DFT results

Within HSE06 ΔSCF on r2SCAN+rVV10 geometries, a surface O atom (bonded to H and Hf, and to Al of the adsorbate; level with the adsorbate-free surface's top heavy atom) beside the adsorbed product of the step O-H* + AlMe3 → O-AlMe2* + CH4 on hydroxylated m-HfO2(-111) termination (per nm²: 2.3 terminal OH, 2.3 μ-OH, 2.3 H2O) (0.76 nm⁻² coverage) (remark: its lab check passed, but had no case like this; the product may have lower forms) is found to have a BE(O 1s) relative to E_vac of the surface prior to adsorption (single-line experimental calibration) of 536.68 eV and an O 1s core-level shift with respect to the substrate line of 1.96 eV.

the reaction Hf(cyclo[CCHCHCHCH])Cl3* → HfCl3* + cyclo[CCHCHCHCH]* on Si-terminated HfSi(210) (axes b < c < a) was studied in r2SCAN+rVV10//rev-vdW-DF2 (remark: the same calculation in rev-vdW-DF2 missed its lab check; an adsorbate's ring lies on the surface, and has nearly left its metal; the saddle has no imaginary mode on a rigid slab), where its activation barrier relative to the adsorbed reactant equals 0.34 eV.

the gas-phase dissociative ionization e⁻ + NbF5(OMe2) → NbF4(OMe2) + F⁺ + 2 e⁻ was studied in B2GP-PLYP-D3(BJ)//ωB97X-D3(BJ) (remark: not checked against measurements), where its thermodynamic threshold (T = 0 K) equals 22.79 eV.

Within B3LYP-D4/C-PCM, the second transition state in the aqueous oxidation of the Si-H bond of Si(SiH3)F2-H (a cluster model of silicon) by H2O2 with HCl (3 further explicit waters, etchant at 1 mol/L, its parts already together, multistep oxidation; at this point: Si-O forms, H-O forms, Si-H breaks, O-O breaks and H transfer) is found to have a Si–H distance to the leaving group of 1.557 Å, an imaginary frequency magnitude of 599 cm⁻¹, a r(Si–O, forming) of 2.949 Å and a ∠(incoming group···central atom–leaving group) of 92 °.

Migration of the boron interstitial in N1 Ta1 (P-62m, no. 189) (stable site: B in place of N, N pushed out, slowest path inside the (001) plane) was studied in RPBE + harmonic transition-state theory on rescaled r2SCAN geometries and vibrations (remark: not checked against measurements; one saddle of the network is mostly a move of host atoms, with an assumed prefactor; most of the impurity would be trapped at vacancies, so a measured diffusivity would be lower), where its log₁₀ D (D in m²/s) at 100 °C equals -49.4, its log₁₀ D (D in m²/s) at 400 °C equals -30.4, its log₁₀ D (D in m²/s) at 800 °C equals -21.7, its Arrhenius activation energy E_a of diffusion at 400 °C equals 3.14 eV and its log10 of the diffusion pre-exponential factor D_0 (m²/s) at 400 °C equals -6.9.

a single Co adatom on Ta(110) with Mn in a quarter of its top layer was studied in DFT (PBEsol) (remark: not checked against measurements; the adatom is partly embedded, or the surface buckles under it; functionals disagree on its spin; the clean slab's structure differs between functionals; the added element's arrangement is assumed), where its minimum activation energy for surface diffusion by hopping equals 1.095 eV and its exchange-mechanism migration barrier of the adatom at the surface equals 0.277 eV.

an O vacancy near the interface of orthorhombic HfO2(100) on amorphous Al2O3 (4.2 Å into the amorphous Al2O3 from interface 1, at a site bonded to 3 Al) was studied in DFT (r2SCAN) (remark: one site in one model; a metastable level in HSE06; not converged with the cell's size; a lower structure may be missing; the same calculation in HSE06 missed its lab check), where its CTL (+2/+1) relative to the o-HfO2 VBM equals 3.15 eV.

the reaction Mo(C6H6)2* → Mo(cyclo[CCHCHCHCHCH])(C6H6)* + H* on Mo(321) precovered with 1.2 C6H6 per nm² (simulation cell of 1.67 nm² in the surface plane) was studied in harmonic transition-state theory on RPBE//rev-vdW-DF2 (remark: an adsorbate's ring lies on the surface, and has nearly left its metal; DFT didn't follow the whole path; may be too fast, as any rise to the separated fragments isn't counted), where its base-10 logarithm of the forward reaction rate constant in s⁻¹ at 200 °C equals 7.0, its base-10 logarithm of the forward reaction rate constant in s⁻¹ at 300 °C equals 8.0 and its base-10 logarithm of the forward reaction rate constant in s⁻¹ at 400 °C equals 8.7.

Within r2SCAN+rVV10, the reaction AlMe3 → AlMe2* + Me* (dissociative adsorption) on rutile TiO2 (110) with no adsorbates (1.15 nm² slab cell) (remark: other bonds change too; sensitive to the slab's thickness) is found to have a zero-point vibrational energy (ZPVE) correction to the reaction energy of the product relative to the separated reactants of 0.02 eV.

adsorbed CH3 on Rh(211) with preadsorbed Cl at 5.6 atoms/nm² (simulation cell of 1.07 nm² in the surface plane) was studied in rev-vdW-DF2, where its d_min(C–Rh), adsorbate C to surface Rh equals 2.09 Å and its C-H bond length of the adsorbed species equals 1.10 Å.

Within rev-vdW-DF2//r2SCAN+rVV10, the removal of one surface atom as RuF4(g) on F-covered Ru(10-10) at a coverage of 8.7 F atoms/nm², starting from the clean surface (lateral cell area of 0.92 nm²) (remark: not checked against measurements; an upper bound; its electronic state is in doubt; r2SCAN+rVV10's magnetism here may be an artefact) is found to have a removal energy of the most easily removed site found, with surface species providing any ligands of 6.78 eV.

Within RPBE//rev-vdW-DF2, the reaction SiH3CH3* → CH3* + SiH3* on Si-terminated C54-TiSi2(111) precovered with 1.7 C6H6 per nm² (1.82 nm² cell) (remark: an adsorbed state may be short-lived; the reactant is unbound in this method, so this means little) is found to have an activation barrier relative to the adsorbed reactant of 0.79 eV.

the reaction 2 AlH3(N(CH3)3)(g) + WO2Cl2(g) → W(s) + 2 AlCl(g) + 4/3 N(CH3)3(g) + 2 CO(g) + 6 H2(g) + 1/3 N2(g) was studied in optB88-vdW//rev-vdW-DF2 (remark: this method missed its lab check, putting depositions too far uphill), where its E_elec(products) − E_elec(reactants) equals 6.04 eV, its Δ_rG at 200 °C, p_i = 1 bar for every gas equals -0.36 eV, its Δ_rG at 300 °C, p_i = 1 bar for every gas equals -1.51 eV and its Δ_rG at 400 °C, p_i = 1 bar for every gas equals -2.66 eV.

Antimony diffusing by the vacancy mechanism in Al1 Ni1 (Pm-3m, no. 221) (Sb on an Ni site next to an Ni vacancy, the lowest-energy complex having Sb shifted to Al's site, μ limits set by elemental references or spontaneous vacancies, other phases excluded) was studied in RPBE on r2SCAN geometries (remark: the same calculation in r2SCAN missed its lab check; may not be converged with the cell's size; an upper bound; diffusion in real samples may be far faster), where its E_a for diffusion, equilibrium c_v, Ni-rich equals 2.71 eV and its E_a for diffusion, equilibrium c_v, Al-rich equals 1.67 eV.

an extra Zn atom in amorphous Si2N2O (mean over cells' lowest sites) was studied in r2SCAN+rVV10 on r2SCAN geometries (remark: not checked against measurements; a learned potential made the glass; the guest binds to a flaw of the glass in some cells), where its (+2/0) thermodynamic transition level above the valence band edge equals 1.07 eV.

Within RPBE on r2SCAN+rVV10 geometries, a shorted capacitor of wurtzite ZnO (0001) between RhAl(110) electrodes (8 cation planes thick, CsCl-type RhAl strained to fit the film, abrupt single-domain model) (remark: the same calculation in r2SCAN+rVV10 missed its lab check; the electrode is strained by up to 6.0%; carriers spilled into the film in r2SCAN+rVV10, so barriers and fields reflect a pinned band edge, not the interface; includes any change in the interface's bonding) is found to have a change in electron Schottky barrier height on polarization reversal (P away from minus toward the electrode) of -1.09 eV.

Within RPBE//r2SCAN+rVV10, the etch step (*O)2SiF2 + HF(g) + NH3(g) → (*O)SiF3 + *OH + NH3(g) (HF breaking the Si-O back bond, with NH3 as the proton's relay) on α-quartz SiO2(0001) with 9.7 F per nm² (1.44 nm² cell) (remark: r2SCAN+rVV10 missed its lab check on barriers; a barrierless path may exist; a better way to the gas may need less; a higher saddle may lie on the way; the saddle covers only a later part of the step) is found to have an effective activation energy E_a,eff (largest rise from any state to any subsequent state, desorption included) of 0.29 eV.

The etch step (*N)3SiF + HCl(g) → (*N)2SiClF + *NH (HCl breaking the Si-N back bond) on a-Si3N4 surface at coverages of 4.3 nm⁻² for NH2 and 4.3 nm⁻² for NH (1.16 nm² slab cell, reaction at the Si with starting bonds of 1.61 Å to F and 1.74, 1.74 and 1.75 Å to N, of which the 1.74 Å one is cleaved) was studied in transition-state theory on r2SCAN+rVV10 (remark: this method missed its lab check on barriers; a higher saddle may lie on the way; its edge-sharing tetrahedra may be unusually reactive; one patch of a glass that a learned potential made; one site of one small amorphous model; the saddle covers only a later part of the step; the surface is metastable, as it has a lower form), where its log10 reaction rate (s⁻¹ per free site, from gas, 1 Torr, 250 °C) equals -10.6 and its log10 reaction rate (s⁻¹ per free site, from gas, 1 Torr, 600 °C) equals -5.5.

Migration of the vanadium interstitial in Ni1 Si1 (Pnma, no. 62) (lattice constants ordered as b < a < c) was studied in PBEsol on r2SCAN geometries, where its magnetic moment of V at the transition state equals 0.08 μB.

Within DFT (r2SCAN), an H atom (of a hydroxyl; nearest O at 0.974 and 2.02 Å; its O has Zn at 2.10 Å (which has 4 O), In at 2.17 Å (5 O), In at 2.65 Å (6 O)) at interstitial H (charge +1; as a hydroxyl; nearest metals Ga at 2.4 Å, Zn at 2.5 Å, In at 2.6 Å, In at 3.1 Å and Zn at 3.1 Å) in melt-quenched amorphous InGaZnO4 (quench rate 3 K/ps) (remark: such values missed their lab check, which had only other elements; a learned potential made the glass) is found to have a ²H C_Q of 0.273 MHz and an EFG asymmetry parameter η of 0.03.

Within DD-PBE0 on HSE06 geometries, Os on Ga's site in wurtzite GaN (P63mc) (charge +2, spin 1/2, about Cs symmetry, nucleus: N with 1 Os at 1.88 Å and 3 Ga at 2.02 to 2.06 Å, 1.88 Å from the atom with the most spin, mean of 2 alike) is found to have an isotropic part of the nitrogen-14 hyperfine tensor of -0.07 MHz, a dipolar hyperfine coupling T of ¹⁴N (A∥ = A_iso + 2T) of 4.14 MHz, a C_Q(¹⁴N) of 0.81 MHz and a local spin population from Voronoi analysis of 0.071 electrons.

Within r2SCAN with half a core hole, an O atom (neighbours Ga at 1.98 Å (which has 5 O), Ga at 2.03 Å (5 O), In at 2.22 Å (6 O), In at 2.24 Å (6 O)) in non-crystalline In-Ga oxide of metal composition In:Ga = 3:1 (melt-quench model no. 7, without defects, 1 eV smearing, energy calibration from the experimental ZnO peak position) (remark: such values missed their lab check; a learned potential made the glass) is found to have an O K-edge absorption onset at a cross section of 0.25 Mb of 531.87 eV, an O K-edge XAS centroid (528–548 eV) of 538.81 eV, an oxygen K-edge absorption peak energy (1st of 3 peaks) of 534.0 eV, an O K-edge absorption peak energy (2nd of 3 peaks) of 536.6 eV and a photon energy at the 3rd of 3 O K-edge absorption maxima of 540.8 eV.

the transition state of the gas-phase abstraction Co(EtCp)2 + CH3 → Co(cyclo[C(CHCH3)CHCHCHCH])(EtCp) + CH4 (triplet pathway) was studied in ωB97X-D3(BJ), where its length of the C-H bond being cleaved equals 1.26 Å, its MBO of the breaking C–H bond equals 0.57, its length of the developing carbon–hydrogen bond equals 1.45 Å and its Mayer bond order of the forming C-H bond equals 0.47.

Within DFT (r2SCAN), S on As's site next to a vacancy of Ga in zinc-blende GaAs (F-43m) (in its lowest form at each charge) (remark: the spin is unsure) is found to have a (0/-1) thermodynamic transition level above the valence band edge of 0.14 eV, a dε(0/-1)/dP, referenced to the VBM of -9 meV/GPa and a ∂(E_CBM − ε(0/-1))/∂P of 120 meV/GPa.

the reaction chd* → cyclo[CH2CHCHCHCHCH]* + H* on Ir(111) precovered with 1.9 (MeCp) per nm² (1.61 nm² cell, chd: 1,3-cyclohexadiene) was studied in RPBE//rev-vdW-DF2 (remark: any barrier to entering the layer is left out), where its TS energy vs. gas-phase reactant equals 0.71 eV.

Within PBEsol on HSE06 geometries, Si on B's site next to a vacancy of B in BN (F-43m) (charge 0, spin 1, about Cs symmetry, nucleus: B with 4 N at 1.50 to 1.58 Å, 3.09 Å from the atom with the most spin, mean of 2 alike) is found to have an a_iso(¹¹B) of -5.33 MHz, a ¹¹B anisotropic hyperfine constant b (A∥ = a + 2b) of 0.89 MHz, a ¹¹B quadrupolar coupling constant C_Q of -0.61 MHz and a local spin population from Voronoi analysis of -0.002 electrons.

AlH(CH3)2 adsorbed on Al/Sc-terminated Al3Sc(111) precovered with 2.5 (MeCp) per nm² (simulation cell of 2.03 nm² in the surface plane) was studied in r2SCAN+rVV10//rev-vdW-DF2 (remark: the same calculation in rev-vdW-DF2 missed its lab check on clean surfaces; the surface itself rearranges; the layer rearranges into a higher form than its reference, and a lower one may exist; may include a further rebuilding of the surface), where its E_ads (negative if bound) equals -1.37 eV.

Within hybrid DFT (HSE06), regular Al–O bond near the interface between amorphous Si3N4 and amorphous Al2O3 on top of it (1.1 Å into the amorphous Al2O3 from interface 1, total charge 0, reaction: Al-O + H2 → Al-H + H-O) (remark: one path at one site in one model; not checked against measurements) is found to have a forward barrier height of 1.46 eV, an E_a,rev of 0.50 eV and a ΔE_rxn of 0.96 eV.

Within r2SCAN with a full core hole, an O atom (neighbours Ga at 1.79 Å (which has 4 O), In at 2.10 Å (6 O), In at 2.13 Å (6 O)) in non-crystalline In-Ga oxide of metal composition In:Ga = 2:1 (melt-quench model no. 3, without defects, 1 eV smearing, energy calibration from the experimental ZnO peak position) (remark: not checked against measurements; a learned potential made the glass) is found to have an absolute height of the 1st of 3 peaks in the oxygen K-edge absorption spectrum of 0.87 Mb, an O K-edge absorption cross section at the 2nd of 3 peaks of 1.03 Mb and an O K-edge absorption cross section at the 3rd of 3 peaks of 0.36 Mb.

Within r2SCAN+rVV10, a single Nb adatom on monolayer WS2 (remark: this method missed its lab check on barriers; the adatom is metastable, as it's lower once it enters or rearranges the surface) is found to have a minimum activation energy for surface diffusion by hopping of 0.579 eV.

An ordered monolayer of the carboxylic acid C8H8O2 (R-COOH → RCOO* + ½ H2, R = benzyl) on bare Au(111) (3.43 molecules per nm², 1 per cell) was studied in rev-vdW-DF2 (remark: this kind of calculation missed its lab check; such tilts were far too large; without the herringbone reconstruction), where its tilt angle of the tails relative to the surface normal equals 72 °.

Within DFT-LDA, polar orthorhombic (Pca21) HfO2 with Ca on 3.12% of the cation sites and Ta on 6.25% of the cation sites (unstressed, disorder represented by a single Hf29Ta2CaO64 quasirandom cell) is found to have an ε_r^S (static, mean) of 21.6, a static k value along the long a-axis at fixed strain of 19.5, an ε_22^S (static) of 24.1 and a static relative permittivity ε_r along the polar c-axis at constant strain of 21.2.